## orthorhombic Cr3CAs (110) surface (space group Cmcm), film thickness 8.4 Å
HSE results
remark: not the ground state; doubtful
work function φ: 3.9 eV

## orthorhombic Mg8Au3Sn2 (110) surface (space group Cmmm), film thickness 7.6 Å
MACE-MPA-0 (machine-learned potential) results
surface energy per unit area: 0.5 J/m²

## tetragonal Mg5Au3 (100) surface (space group I4/mcm), film thickness 10.6 Å
LDA results
density of states within about 0.2 eV of the Fermi energy: 0.385 states/eV per atom

## rhombohedral Sc3BiC (space group R-3m)
PET-OMat-S (machine-learned potential) results
mean atomic volume: 19 A^3/atom

## orthorhombic ordered Mg0.6Zn0.4 (space group Immm)
HSE results
calculated energy gap: 0.0 eV

## tetragonal Pt3Al (space group P4/mbm), Na dopant on a Pt site (NaPt) (site 3 of 3), 8.33% Na-doped
HSE results
density of states within about 0.4 eV of the Fermi energy: 0.343 states/eV per atom

## CoB (space group I41/amd), (110) surface, 5.2 Å film
GGA-PBEsol results
calculated energy gap: 0.0 eV
expt.: bulk CoB (Pnma): band gap = 0 eV (a metal, no gap)

## Mn2Ga5, (100)-oriented film, ≈9 Å thick, Ga → Al substitution at the outermost Ga sites
r²SCAN results
magnetic moment per atom: 0.8 Bohr magnetons per atom

## AlSnS2 (space group I4/mcm), (100) surface, 11.7 Å film
LDA results
surface energy per unit area: 0.3 J/m²

## tetragonal FeRh2Pt (space group P4/mmm), neutral Fe-on-Pt antisite (FePt), 32-atom simulation cell, with respect to the elemental phases
r²SCAN results
ΔE_f: 0.6 eV

## orthorhombic TiNb2Co4Ge4 (space group Imm2)
MACE-MPA-0 (machine-learned potential) results
bulk modulus K: 201 GPa

## orthorhombic Ag9Cu (space group Pmmm)
LDA results
density of states within about 0.2 eV of the Fermi energy: 0.258 states/eV per atom

## tetragonal TaCo8 (space group I4/mmm), neutral vacancy on the Co sublattice (VCo) (next to 11 Co and 1 Ta), 27 atoms per supercell
r²SCAN results
density of states within about 0.4 eV of the Fermi energy: 0.867 states/eV per atom
degree of spin polarisation around E_F: -55.35 %
total spin moment per cell: 34.74 μ_B
max. atomic spin moment m_s: 1.793 μ_B

## In7AlAs5Sb3 (space group Pm), Si substituting for As (site 1 of 5), 1 in 10
r²SCAN results
lattice parameter a: 7.619 Å
length of lattice vector b: 4.385 Å
length of lattice vector c: 14.61 Å
average distance from the dopant site to its 4 nearest neighbors: 2.578 Å
lattice volume change on a per-atom basis: -0.370 %

## monoclinic AuIn6Bi2 (110) surface (space group P2/m), film thickness 7.6 Å
WC results
work function φ: 3.9 eV

## hexagonal Cu3Sn (0001) surface (space group P63/mmc), film thickness 6.4 Å
PET-MAD-S 1.6 (machine-learned potential) results
surface energy per unit area: 1.1 J/m²